1. Ni2Si (Pnma), Ca on Si's site, rich limits set by the pure elements or spontaneous vacancies, ignoring other compounds: r2SCAN (remark: not checked against measurements) Ca impurity formation energy in the Ni-rich limit, referenced to bulk Ca 1.29 eV, Ca impurity formation energy in the Si-rich limit, referenced to bulk Ca 2.87 eV
2. *CH₂N → *HCN + *H over Pt(111): RPBE//rev-vdW-DF2 forward activation barrier from the adsorbed reactant 1.11 eV
3. gas-phase reaction Si(C(CH3)3)F₃ → SiF₃ + C(CH3)3: CCSD(T)//ωB97X-D3(BJ) (remark: not checked against measurements) ΔE_diss(0 K) 3.98 eV
4. Ni(iPr-amd)2 adsorbed on Al/Ni-terminated NiAl(110) precovered with 3.0 C2H5 per nm², 1.64 nm² cell, iPr-amd: N,N'-diisopropylacetamidinate: rev-vdW-DF2 d_min(Ni_ads-Ni_surf) 2.66 Å, smallest bond length between Ni of the adsorbate and Al of the surface 2.66 Å, smallest bond length between N of the adsorbate and Al of the surface 1.98 Å, maximum C–C bond distance in the adsorbate 1.54 Å, d_max(Ni-N) within the adsorbate 2.27 Å, d_max(C-N) within the adsorbate 1.51 Å
5. fully strained Al₀.₂₅Ga₀.₇₅N on (0001) GaN, N atom (bonded to 1 Al at 1.87 Å and 3 Ga at 1.93 to 1.99 Å; 3.3 Å from the defect's centre; 1.1 Å into the Al0.25Ga0.75N from the interface at the Ga face (0001) of GaN) at an N vacancy (charge -1; 1.6 Å into the GaN from the interface at the Ga face (0001) of GaN) in a stack: r2SCAN ΔSCF on HSE06 geometries (remark: atoms' shifts narrowly missed their lab check; one small model of the interface; the alloy is an ordered stand-in; includes this model's interface dipole) shift in the nitrogen 1s core-electron binding energy from its mean inside the pristine GaN -0.71 eV
6. Ga-Zn-O in the amorphous phase (Ga:Zn at. ratio 1:1), 13 O atoms (those within 4 Å of the defect) at an O vacancy (charge 0; the missing O was bonded to 1 Ga and 3 Zn; nearest metals Zn at 1.5 Å, Zn at 1.6 Å, Zn at 1.9 Å, Ga at 1.9 Å and Zn at 3.7 Å): r2SCAN (remark: not checked against measurements; a learned potential made the glass) site-averaged initial-state O 1s CLBE shift relative to the same sites without the defect 0.10 eV
7. rutile tin(IV) oxide (#136), substitutional nickel on the tin site, charge -2, spin 1, about D2h symmetry, nucleus: Sn with 6 O at 2.01 to 2.10 Å, 3.14 Å from the atom with the most spin, mean of 2 alike: r2SCAN on HSE06 geometries (remark: the isotropic part lacks core polarization) Fermi contact term of the ¹¹⁹Sn hyperfine interaction 52.3 MHz, anisotropic part (A∥ − a)/2 of the ¹¹⁹Sn hyperfine interaction 1.20 MHz
8. the aqueous oxidation of the Si-Si bond of SiH2(OH)-SiF3 (a cluster model of silicon) by HO2⁻, 3 further explicit waters, etchant at 1 mol/L, multistep oxidation: LC-ωPBE-D3(BJ)/SMD//B3LYP-D4 (remark: this method missed its lab check; counts from a minimum that may not be reached) activation free energy at 25 °C (largest rise from the reactants or any earlier minimum, on or off the pathway) 63.9 kJ/mol, log₁₀(k_TST/s⁻¹) per bond (25 °C, [etchant] = 1 M) 1.6
9. clean monoclinic ZrO₂(1̄11), reaction GaMe3 → GaMe2* + Me* (dissociative adsorption), simulation box cross-sectional area: 1.33 nm2: HSE06-D3(BJ)//r2SCAN+rVV10 calculated electronic gap of the thin slab model with its surface states prior to the reaction step 5.25 eV, E_HOMO − E_vac of the slab before the reaction step -7.57 eV, E_LUMO − E_vac of the slab before reaction -2.32 eV, calculated post-reaction bandgap of the thin slab with surface states included and the products still adsorbed 3.73 eV
10. α-quartz SiO2(0001) with 9.7 F per nm², after adsorbing 5.6 HF per nm², 1.44 nm² cell: r2SCAN+rVV10 (remark: a rebuilt layer, which a real surface needn't reach) broken back-bond count per simulation cell 4
11. V_O near an interface of the La-doped HfO₂/SiO₂/Si(001) stack, 4.8 Å into the amorphous HfO2 from interface 2, the first interface of SiO2 with HfO2, total charge 0, reaction: the O vacancy + H2 → 2 H on its cations: HISS + transition-state theory with a kT/h prefactor (remark: one path at one site in one model; the reactants have a lower arrangement; not checked against measurements) log₁₀ of the forward reaction rate (s⁻¹) including zero-point energy at 125 °C 9.1, log₁₀ of the forward reaction rate (s⁻¹) including zero-point energy at 400 °C 10.9
12. O₂(ads) → 2 O(ads) on Ir(111) with 7.8 preadsorbed Cl atoms per nm², slab area 1.03 × 10⁻¹⁴ cm² per cell: RPBE//rev-vdW-DF2 (remark: the layer rearranges into a higher form than its reference, and a lower one may exist; the search may have missed a lower arrangement of the layer) forward activation barrier from the adsorbed reactant 0.18 eV, reverse barrier referenced to the products adsorbed separately 1.08 eV, change in transition-state energy from the clean surface, with both energies relative to the gas 0.96 eV
13. bixbyite scandium sesquioxide, substitutional nitrogen on the oxygen site neighboring substitutional aluminum on the scandium site, charge +4, C1 symmetry, local vibrational mode: the 3rd highest of 6 found about its light atoms: HSE06 at r2SCAN's lattice (remark: its lab check passed, but had no case like this) wave number within the harmonic approximation 837 cm⁻¹
14. vacancy on the Ga site near the interface of Si₃N₄ on both polar surfaces of Al₀.₂₅Ga₀.₇₅N, distance into Al₀.₂₅Ga₀.₇₅N from interface 1 of 3.2 Å, interface 1 being the metal-polar (0001) face of Al₀.₂₅Ga₀.₇₅N against Si₃N₄, neighbours 4 N: HSE06 (remark: one site in one model; a metastable level; the defect moves or rebonds away from this site; includes a wider rearrangement of the stack; this method missed its lab check) thermodynamic charge transition level ε(+3/+2) referenced to the Al₀.₂₅Ga₀.₇₅N valence band maximum 1.14 eV, thermodynamic transition level (+3/+2), energy below the conduction band edge of Al₀.₂₅Ga₀.₇₅N 2.58 eV, trap energy E_T − E_V for the +3/+2 transition, with respect to the a-Si₃N₄ valence band 0.36 eV, thermodynamic transition level (+3/+2), energy below the conduction band minimum of amorphous Si₃N₄ 4.08 eV
15. HfZrO4 (Pc), Sc on Hf's site next to a vacancy of O, polar orthorhombic phase, Hf and Zr in alternate (001) planes, charge +2, spin 1/2, on the O site with 2 Hf and 1 Zr at a mean 2.11 Å, about C1 symmetry, nucleus: O with 2 Zr at 2.17 to 2.27 Å and 1 Sc at 2.24 Å, with the most spin: r2SCAN on HSE06 geometries (remark: in a test radical the isotropic part was over 25% off the all-electron value) isotropic hyperfine parameter a for ¹⁷O -88.2 MHz, electron–nuclear dipolar coupling constant T for ¹⁷O (A∥ = A_iso + 2T) -109 MHz
16. surface reaction O₂(ads) → 2 O(ads) on Rh(211) with 1.7 preadsorbed EtCp ligands per nm², slab area 1.78 × 10⁻¹⁴ cm² per cell: RPBE//rev-vdW-DF2 (remark: it may split as it lands) forward activation barrier from the adsorbed reactant 0.17 eV
17. amorphous oxide with a metal composition of In:Ga:Zn = 2:3:1, Ga atom (bonded to 5 O; 3.67 Å from the defect) at interstitial H (charge -1; as H on metal; nearest metals In at 1.7 Å, In at 3.0 Å, Ga at 3.1 Å, Ga at 3.3 Å and Ga at 3.6 Å): HSE06 on r2SCAN geometries (remark: such values missed their lab check; a learned potential made the glass; usually not the lowest form at this charge; the sign means little, as η is near 1) ⁷¹Ga quadrupolar coupling constant C_Q 10.8 MHz
18. bare GaAs(110), Ti atom (in C6H18N3Ti; bonded to 3 N, and to As of the surface) of the adsorbed product of the step Ti(NMe2)4 → Ti(NMe2)3* + NMe2*, coverage 0.74 per nm²: HSE06 ΔSCF on r2SCAN+rVV10 geometries (remark: not checked against measurements; the product may have lower forms; less sure, as electrons probably drifted into a level that the hole pulls down; less sure for a transition metal in a compound) core-level Ti 2p3/2 binding-energy shift (relative to Ti bonded to 4 N in gaseous Ti(NMe2)4) 0.17 eV
19. CH₃CH₂I* dissociation into CH₃CHI* + H* on the Mo(110) surface at an acac coverage of 2.3 nm⁻², 1.75 nm² cell, acac: acetylacetonate: harmonic transition-state theory on rev-vdW-DF2 (remark: this method missed its lab check on clean surfaces' barriers; the layer has a lower arrangement that the search missed) decadic logarithm of the forward rate coefficient in s⁻¹ at 200 °C 3.1, decadic logarithm of the forward rate coefficient in s⁻¹ at 300 °C 4.7, decadic logarithm of the forward rate coefficient in s⁻¹ at 400 °C 5.8
20. non-polar orthorhombic HfO₂ (space group Pbcn) co-doped with 6.25 cat.% Y and 6.25 cat.% V, relaxed lattice parameters and positions (zero stress), one Hf₂₈Y₂V₂O₆₄ SQS, no configurational averaging: r2SCAN+rVV10 effective coordination of Y atoms 5.8, average bond length l_av of Y 2.220 Å, effective coordination of Hf atoms 5.7, average bond length l_av of Hf 2.075 Å, effective coordination of V atoms 4.7, average bond length l_av of V 1.835 Å
21. 4H-carborundum (#186), substitutional oxygen on the carbon site neighboring substitutional nitrogen on the carbon site, one C(h) and one C(k) site, total magnetic moment 0 μB in charge state +1 and 1 μB in charge state 0, metastable configuration for charge +1: HISS (remark: one charge is never the lowest (negative U); one vibration describes it poorly; from an extrapolated curve; such barriers missed their lab check, and real ones can be far lower) classical electron capture barrier at charge +1 from the configuration coordinate diagram 0.15 eV, Marcus activation energy for electron capture by the defect in charge state +1 0.10 eV
22. wurtzite aluminium nitride, substitutional gold on the aluminum site, total magnetic moment 2 μB for q = +2 and 3 μB for q = +1: DD-r2SCAN (remark: such values missed their lab check) emission FWHM at 0 K for electron capture in charge state +2 0.47 eV
23. Pd(111) with one Pd atom 2.3 Å below the surface replaced by Rh: rev-vdW-DF2 Rh height above the topmost atoms of the clean surface -2.27 Å, Rh displacement from the ideal lattice site 0.01 Å, Rh–Pd nearest-neighbour distance 2.73 Å, Rh Bader charge 0.14 e, maximum host-atom displacement Δr_max 0.03 Å
24. Ga-Zn-O in the amorphous phase (Ga:Zn at. ratio 2:1), Ga atom (neighbours O at 1.83, 1.88 and 1.90 Å; nearest metal Ga at 2.72 Å; 1.77 Å from the defect) with the most spin in its sphere at an O vacancy holding one H (charge 0; as H on metal; the missing O was bonded to 2 Ga and 2 Zn; nearest metals Ga at 1.8 Å, Ga at 2.0 Å, Zn at 2.1 Å, Zn at 2.7 Å and Zn at 2.8 Å): HSE06 on r2SCAN geometries (remark: not checked against measurements; a learned potential made the glass; this method's Ga and In couplings were 30 to 70% too small in two measured radicals; the isotropic part lacks core polarization; this form is never the stable one in HSE06) isotropic average Tr(A)/3 of the ⁶⁹Ga hyperfine tensor 2998 MHz, principal ⁶⁹Ga hyperfine coupling constant of smallest magnitude 2921 MHz, ⁶⁹Ga hyperfine principal value (intermediate in magnitude) 2922 MHz, ⁶⁹Ga hyperfine tensor eigenvalue of greatest magnitude 3152 MHz
25. aqueous cleavage of the Si-H bond of Si-H on the dimer of a nine-atom cage cut from Si(100) and capped with H (a cluster model of silicon) by HF with H3O⁺, direct reaction with 1 M pre-associated etchant without forming an adduct, 3 extra explicit solvent waters: r2SCAN-D4/SMD//B3LYP-D4 (remark: this method missed its lab check) relative Gibbs energy of the pre-reactive complex (25 °C, separated reactants as zero) 29.6 kJ/mol, free energy change at 25 °C from the separate reactants to the transition state for Si-F bond making, Si-H bond breaking and H transfer 124.4 kJ/mol
26. Zn-on-Hf substitutional defect near the amorphous HfO₂/amorphous InGaZnO₄ heterointerface, 2.6 Å from interface 2 in a-HfO₂, coordinated by 6 O: HSE06 (remark: one site in one model; a metastable level; includes a wider rearrangement of the stack; involves a charge at which the stack's own anions bond to each other; not converged with the cell's size; this method missed its lab check) trap energy E_T − E_V for the +1/0 transition, with respect to the a-InGaZnO₄ valence band 1.81 eV, thermodynamic transition level (+1/0), energy below the conduction band minimum of amorphous InGaZnO₄ 0.81 eV, trap energy E_T − E_V for the +1/0 transition, with respect to the a-HfO₂ valence band 1.35 eV, thermodynamic transition level (+1/0), energy below the conduction band minimum of amorphous HfO₂ 4.20 eV
27. solution-phase reaction [WO₃(OH)]⁻ + C₂H₅NO₂ ⇌ [WO₂(C₂H₄NO₂)(OH)₂]⁻ in water, ligand, in any protonation state: acetohydroxamate: ωB97M-V/C-PCM//B3LYP-D4 with no outer waters (remark: not checked against measurements, and ωB97M-V/SMD's mean absolute error on binding constants is 9.3 log units) base-10 logarithm of the equilibrium constant at 25 °C 5.4
28. C-type yttrium sesquioxide, substitutional hafnium on the yttrium site, charge -1, on the Y site with 6 O at 2.25 to 2.33 Å, atom: Y with 6 O at 2.24 to 2.46 Å, 3.5 Å from the defect: r2SCAN ground-state q_Bader(Y) 2.09 e, Δq_Bader(Y) relative to the pristine bulk -0.11 e
29. non-crystalline HfO₂ carrying 6.7 OH per nm² of surface, surface O atom (bonded to 2 Hf, and to Hf of the adsorbate; 2.0 Å below the adsorbate-free surface's top heavy atom) beside the adsorbed product of the step O-H* + O-HfCl3* → (O)2HfCl2* + HCl (earlier: HfCl4 binds at O-H and loses Cl as HCl), at a coverage of 0.84/nm²: r2SCAN ΔSCF on r2SCAN+rVV10 geometries (remark: its lab check passed, but had no case like this; one small patch, and a learned potential made the glass; the product may have lower forms) O 1s binding energy (referenced to the vacuum level of the adsorbate-free surface, calibrated to one measured line) 534.49 eV, E_B(O 1s) − E_B(substrate O 1s) 0.14 eV, initial-state O 1s chemical shift referenced to the substrate signal -0.02 eV, screening component of the substrate-referenced oxygen 1s binding-energy shift 0.16 eV
30. substitutional silicon defect (Si_C) near the SiO₂-on-SiC interface (4H polytype, (11̄00) plane), on the 4H-SiC side, 0.7 Å from interface 1, site with 4 Si nearest neighbors: HSE06 (remark: one site in one model; shallow levels aren't counted; includes a wider rearrangement of the stack; a charge may be bound only by the small cell) favored charge state with the Fermi energy at the 4H-SiC VBM 2 e, lowest-formation-energy charge state at the 4H-SiC conduction band minimum 0.00 e
31. aqueous reaction of water with the GeO₂ model cluster Ge(OH)₃-OGe(OH)₃ that breaks the Ge–O bond, associative pathway in pure water, 6 extra explicit H2O: ωB97M-V/SMD//B3LYP-D4 (remark: this method missed its lab check) ΔG‡ at 25 °C (maximum rise in G from the reactants or any prior minimum) 40.4 kJ/mol, log10 of the reaction rate per bond in 1/s from the Eyring equation for pure water at 25 °C 5.7
32. OsAl (Pm-3m), W on Al's site: r2SCAN Bader charge on W 1.13 e, local magnetic moment on W 0 Bohr magnetons, relaxation volume 3.9 Å³, shortest W-Os interatomic distance 2.62 Å, shortest W-Al interatomic distance 3.01 Å